{"formula": "Bi6Sr4O19", "sg": "I23, #197", "xc": "r²SCAN", "remark": "signs depend on the cell's orientation", "piezoelectric strain constant d14 [pC/N]": -20.7}
{"formula": "ordered ZnSiSb0.5As1.5", "sg": "C2, #5", "xc": "r²SCAN", "remark": "signs depend on the cell's orientation", "piezoelectric strain constant d34 [pC/N]": 1.4, "piezoelectric strain constant d36 [pC/N]": 0.5}
{"formula": "GaCoMnTa", "sg": "F-43m, #216", "xc": "r²SCAN", "remark": "signs depend on the cell's orientation", "piezoelectric strain constant d14 [pC/N]": -3.6}
{"formula": "In2AlAsSe3", "sg": "Cm", "xc": "r2SCAN+rVV10 and r2SCAN", "remark": "signs depend on the cell's orientation", "piezoelectric strain constant d31 [pC/N]": -2.0, "piezoelectric strain constant d32 [pC/N]": -0.3, "piezoelectric strain constant d33 [pC/N]": -0.9, "piezoelectric strain constant d35 [pC/N]": 6.7}
{"formula": "Ba3As2P", "sg": "P-62m, #189", "xc": "r2SCAN+rVV10 and r2SCAN", "remark": "signs depend on the cell's orientation", "piezoelectric strain constant d11 [pC/N]": -1.5}
{"formula": "FeBi2CaO6", "sg": "R3, #146", "xc": "r2SCAN+U and HSE06", "remark": "signs depend on the cell's orientation", "piezoelectric strain constant d11 [pC/N]": -17.3, "piezoelectric strain constant d14 [pC/N]": -21.9, "piezoelectric strain constant d15 [pC/N]": -18.9, "piezoelectric strain constant d22 [pC/N]": -7.8, "piezoelectric strain constant d31 [pC/N]": -6.2, "piezoelectric strain constant d33 [pC/N]": 1.2}
{"formula": "MgLa2O2Se2", "sg": "P-4m2, #115", "xc": "r²SCAN", "remark": "signs depend on the cell's orientation", "piezoelectric strain constant d15 [pC/N]": 9.5, "piezoelectric strain constant d31 [pC/N]": 1.2}
{"formula": "W3MoSe2S6", "sg": "P3m1", "xc": "r2SCAN+rVV10 and r2SCAN", "remark": "signs depend on the cell's orientation", "piezoelectric strain constant d15 [pC/N]": 0.1, "piezoelectric strain constant d22 [pC/N]": 0.2, "piezoelectric strain constant d31 [pC/N]": 0.0, "piezoelectric strain constant d33 [pC/N]": 0.1}
{"formula": "InPSeS3", "sg": "P1", "xc": "r2SCAN+rVV10 and r2SCAN", "remark": "signs depend on the cell's orientation", "piezoelectric strain constant d21 [pC/N]": 0.9, "piezoelectric strain constant d22 [pC/N]": 1.4, "piezoelectric strain constant d23 [pC/N]": -0.3, "piezoelectric strain constant d24 [pC/N]": 3.8, "piezoelectric strain constant d25 [pC/N]": -1.2, "piezoelectric strain constant d26 [pC/N]": 1.0}
{"formula": "ordered AlSb0.75As0.25", "sg": "P-43m, #215", "xc": "r2SCAN+rVV10 and r2SCAN", "remark": "signs depend on the cell's orientation", "piezoelectric strain constant d14 [pC/N]": 2.0}
{"formula": "MgCaSrSbAs", "sg": "Cmc21, #36", "xc": "r2SCAN+rVV10 and r2SCAN", "remark": "signs depend on the cell's orientation", "piezoelectric strain constant d15 [pC/N]": 4.0, "piezoelectric strain constant d24 [pC/N]": 8.1, "piezoelectric strain constant d31 [pC/N]": -2.5, "piezoelectric strain constant d32 [pC/N]": 4.4, "piezoelectric strain constant d33 [pC/N]": -1.1}
{"formula": "SnBeP2", "sg": "I-42d, #122", "xc": "r²SCAN", "remark": "signs depend on the cell's orientation", "piezoelectric strain constant d14 [pC/N]": -0.8, "piezoelectric strain constant d36 [pC/N]": -0.4}
{"formula": "BaGeTeO6", "sg": "P-6c2, #188", "xc": "r²SCAN", "remark": "signs depend on the cell's orientation", "piezoelectric strain constant d22 [pC/N]": -0.8}
{"formula": "Sr3La(CN2)2F5", "sg": "Cm", "xc": "r²SCAN", "remark": "signs depend on the cell's orientation", "piezoelectric strain constant d11 [pC/N]": -1.0, "piezoelectric strain constant d12 [pC/N]": -4.8, "piezoelectric strain constant d13 [pC/N]": 3.6, "piezoelectric strain constant d15 [pC/N]": 5.2, "piezoelectric strain constant d24 [pC/N]": 1.0, "piezoelectric strain constant d26 [pC/N]": -24.0}
{"formula": "MgCdZn2Se4", "sg": "I-42m", "xc": "r2SCAN+rVV10 and r2SCAN", "remark": "signs depend on the cell's orientation", "piezoelectric strain constant d14 [pC/N]": 6.1, "piezoelectric strain constant d36 [pC/N]": 3.7}
{"formula": "LaKSiS4", "sg": "P21, #4", "xc": "r2SCAN+rVV10 and r2SCAN", "remark": "signs depend on the cell's orientation", "piezoelectric strain constant d34 [pC/N]": -3.4, "piezoelectric strain constant d36 [pC/N]": 3.0}